Calculated properties

When GaMnOsPt (No. 160) is calculated with DFT (PBE), the density of states within about 0.4 eV of the Fermi level is 0.624 states/eV per atom and the largest spin moment on one atom is 3.431 μB. When Fe3IrNi2B6 (Amm2) is calculated with DFT (PBE), the density of states within about 0.4 eV of the Fermi level is 0.483 states/eV per atom, the spin polarisation near the Fermi level is -10.76 % and the largest spin moment on one atom is 1.202 μB. When Hf2NbO9Sr3 (No. 164) is calculated with revPBE, the density of states within about 0.4 eV of the Fermi level is 0.216 states/eV per atom. We ran DFT (PBEsol) on IrMn2Pd (No. 12) (+2% (001) biaxial strain, out-of-plane dimension fixed) and found that its density of states within about 0.4 eV of the Fermi level is 0.953 states/eV per atom, its largest spin moment on one atom is 3.221 μB, its energy relative to the unstrained cell is 12.70 meV/atom and its mean in-plane stress, positive in tension is 7.350 GPa. We ran DFT (PBE) on Li4MoRu3P4 (Amm2) and found that its density of states within about 0.4 eV of the Fermi level is 0.481 states/eV per atom. We ran DFT-LDA on NbWMoC3 (P3m1) and found that its density of states within about 0.4 eV of the Fermi level is 0.381 states/eV per atom. We ran DFT (PBEsol) on Li2Se7SrTa2 (No. 139) (using the Li2SrTa2S7 cell parameters) and found that its density of states within about 0.4 eV of the Fermi level is 0.227 states/eV per atom. We ran vdW-DF-C09 on ordered Ta0.5Nb0.5WSe4 (No. 187) and found that its density of states within about 0.4 eV of the Fermi level is 0.382 states/eV per atom. We ran rSCAN on ordered GeS1.25Se0.5Te0.25 (No. 8) and found that its density of states within about 0.4 eV of the Fermi level is 0.245 states/eV per atom. When Fe3CoPt4Ni4 (Pmm2) is calculated with WC, the density of states within about 0.4 eV of the Fermi level is 0.930 states/eV per atom, the spin polarisation near the Fermi level is -50.39 % and the largest spin moment on one atom is 3.069 μB. We ran DFT (PBE) on AlCuMnZn (No. 99) (+2.25% shear, axes [100] and [001]) and found that its density of states within about 0.4 eV of the Fermi level is 0.455 states/eV per atom, its spin polarisation near the Fermi level is -20.77 %, its largest spin moment on one atom is 2.817 μB, its energy relative to the unstrained cell is 2.019 meV/atom and its shear stress is 2.153 GPa. We ran WC on AuPdSn2 (No. 162) (at p = 4 GPa) (remark: doubtful) and found that its density of states within about 0.4 eV of the Fermi level is 0.342 states/eV per atom. When MoNb3S8 (No. 8) is calculated with r2SCAN meta-GGA, the density of states within about 0.4 eV of the Fermi level is 0.476 states/eV per atom. When ordered SnS0.5Se0.75Te0.75 (No. 156) (using the Pt4S2Se3Te3 cell parameters) is calculated with PBE+D3(BJ) (remark: doubtful: it relaxed to a cell whose proportions differ from the given one's by over 8%), the density of states within about 0.4 eV of the Fermi level is 0.347 states/eV per atom. When AuAg9In2 (Cmmm) (+0.8% uniaxial strain along [100]) is calculated with DFT (PBE), the density of states within about 0.4 eV of the Fermi level is 0.292 states/eV per atom. We ran r2SCAN+rVV10 on In4Al2N5P (Cm) (+3.6% biaxial strain in the (001) plane, other dimensions held) and found that its density of states within about 0.4 eV of the Fermi level is 0.054 states/eV per atom. When ZrTa3Nb4N8 (P3m1) (-1% biaxial strain in the (0001) plane) is calculated with LAK, the density of states within about 0.4 eV of the Fermi level is 0.207 states/eV per atom. We ran rev-vdW-DF2 on AuCuSn2 (Imm2) (-1% biaxial strain in the (010) plane) and found that its density of states within about 0.4 eV of the Fermi level is 0.340 states/eV per atom. We ran DFT (PBEsol) on WIr3O8 (C2/m) (+0.75% biaxial strain in the (100) plane) and found that its density of states within about 0.4 eV of the Fermi level is 0.419 states/eV per atom. We ran DFT (PBE) on CoCu5Sn6 (No. 148) (under biaxial strain of -1.5% in the (0001) plane) and found that its density of states within about 0.4 eV of the Fermi level is 0.431 states/eV per atom, its energy relative to the unstrained cell is 4.473 meV/atom and its mean in-plane stress, positive in tension is -2.392 GPa. When Mn3PtTe4 (No. 12) (antiferromagnetic order between adjacent (010) planes) is calculated with DFT (PBEsol), the density of states within about 0.4 eV of the Fermi level is 0.790 states/eV per atom, the largest spin moment on one atom is 3.324 μB and the energy relative to the ferromagnetic start is 20.78 meV per Mn atom. We ran r2SCAN meta-GGA on Co10Fe3Pt (No. 156) and found that its density of states within about 0.4 eV of the Fermi level is 0.854 states/eV per atom, its spin polarisation near the Fermi level is -69.56 % and its largest spin moment on one atom is 2.796 μB. We ran DFT-LDA on Si4TaTi (No. 11) (+1% (001) biaxial strain, out-of-plane dimension fixed) and found that its density of states within about 0.4 eV of the Fermi level is 0.412 states/eV per atom, its energy relative to the unstrained cell is 3.150 meV/atom and its mean in-plane stress, positive in tension is 3.619 GPa. When ordered Hf0.125Ti0.875Si (No. 6) (-2.4% strain along [100], no Poisson relaxation) is calculated with r2SCAN meta-GGA, the density of states within about 0.4 eV of the Fermi level is 0.344 states/eV per atom, the energy relative to the unstrained cell is 8.891 meV/atom and the uniaxial stress, positive in tension is -8.156 GPa.